Compound	Space group	System	Theory	Remark	Result
beta-Ga2O3	-	fluorine substitutional on oxygen next to a vacancy on the gallium sublattice, CN(Ga site) = 4 O at 1.84 Å on average, CN(O site) = 3 Ga at 1.91 Å on average, total moment 3 μ_B in the +1 charge state and 2 μ_B in the 0 charge state, using the metastable structure of the 0 charge state	HSE06 + one-dimensional multiphonon theory	the spin is unsure; the host also self-traps holes; other routes probably dominate; such values missed their lab check badly, and real capture can be far faster	hole capture cross section by direct multiphonon emission at room temperature for the defect in charge state 0 5.9e-18 cm²; hole capture cross section by direct multiphonon emission at 150 K for the defect in charge state 0 9.4e-18 cm²; hole capture cross section by direct multiphonon emission at 450 K for the defect in charge state 0 4.3e-18 cm²; direct multiphonon hole capture coefficient at room temperature for the defect in charge state 0 3.6e-11 cm³/s; local Arrhenius activation energy of the cross-section for capturing a hole at charge 0, near 300 K -0.02 eV
wurtzite GaN	P63mc	Fe on Ga's site next to a vacancy of Ga, net spin 2 μB at charge 0 and 3 μB at charge -1	HSE06 + one-dimensional multiphonon theory	the spin is unsure; may be a broken-symmetry spin state; the carrier changes its orbital on the way; from an extrapolated curve; other routes probably dominate; such values missed their lab check badly, and real capture can be far faster	σn (direct multiphonon, 300 K, q = 0) 1.9e-24 cm²; σn (direct multiphonon, 450 K, q = 0) 1.1e-23 cm²; electron trapping coefficient at room temperature via direct multiphonon emission, trap charge state 0 prior to capture 4.9e-17 cm³/s; Ea of the electron capture cross section around 300 K, defect initially in charge state 0 0.09 eV; hole capture cross section by direct multiphonon emission at room temperature for the defect in charge state -1 7.3e-19 cm²; hole capture cross section by direct multiphonon emission at 150 K for the defect in charge state -1 5.5e-19 cm²
3C-GaP	-	vacancy on the phosphorus sublattice, total magnetic moment 0 μB for q = -1 and 1 μB for q = -2	r²SCAN + one-dimensional multiphonon theory with HSE06 coupling	one charge is never the lowest (negative U); such values missed their lab check badly, and real capture can be far faster	σn (direct multiphonon, 300 K, q = -1) 1.2e-17 cm²
diamond cubic Si	Fd-3m	Au on Si's site next to interstitial O, net spin 1 μB at charge 0 and 0 μB at charge -1	HISS + one-dimensional multiphonon theory with HSE06 coupling	from an extrapolated curve; other routes probably dominate; such values missed their lab check badly, and real capture can be far faster	hole capture cross section by direct multiphonon emission at room temperature for the defect in charge state -1 4e-24 cm²